First-principles data

Q: What does ωB97M-V/SMD//B3LYP-D4 give for the SiF3-NH2 + H3PO4 reaction in water (Si–N bond breaking, silicon nitride cluster model) (with 3 extra explicit water molecules and 1 M etchant, via an associative route) (remark: this method missed its lab check; no saddle was found, so a constrained structure stands in for it)?
A: The electronic energy of the first saddle point (Si–O bond formation) measured from the separated reactants is -27.5 kJ mol⁻¹.

Task: estimate the transition-state theory on HSE06-D3(BJ)//r²SCAN+rVV10 result for (cyclopentadienyl)tris(dimethylamido)hafnium adsorbed on a full inhibitor layer of butyltrihydroxysilane (bound by Si(nBu)(OH)3 + OH* → SiC4H11O3* + H2O; 4.2 per nm²), less one molecule per cell, on OH-terminated amorphous HfO2 (6.7 OH nm⁻²) (1.19 nm² surface unit cell) (remark: not checked against measurements; one patch of a glass that a learned potential made; the reference layer relaxed to a lower form; with estimated vibrations).
Answer: k_B T² d ln k_des/dT for molecular desorption at 250 °C 0.80 eV, log10 of the rate constant for non-dissociative desorption in s⁻¹ at 150 °C 9.5, log10 of the rate constant for non-dissociative desorption in s⁻¹ at 250 °C 11.4 and log10 of the rate constant for non-dissociative desorption in s⁻¹ at 350 °C 12.6

Task: estimate the vdW-DF2 result for Hf(OtBu)4 adsorbed on bare W(110) (coverage 0.67 per nm², intact).
Answer: shortest interfacial Hf-W bond, adsorbate Hf to substrate W 2.85 angstrom

Q: What does scalar-relativistic PBE0 give for the isolated neutral Sb–Os diatomic system (lowest-energy state found, with respect to the isolated atoms) (remark: not checked against measurements; lacks spin-orbit coupling, which matters here)?
A: The two-body interaction energy at 1.1 Å separation is 195.6 eV, the two-body interaction energy at 1.2 Å separation is 126.8 eV, the two-body interaction energy at 1.3 Å separation is 82.58 eV, the two-body interaction energy at 1.4 Å separation is 53.07 eV, the two-body interaction energy at 1.5 Å separation is 33.95 eV and the two-body interaction energy at 1.6 Å separation is 20.72 eV.